Calculated properties

## ordered Ba0.5Ca0.5O (space group Pnma), Y replacing Ba (YBa), 1 out of 8
r2SCAN results
substitutional energy: 0.4 eV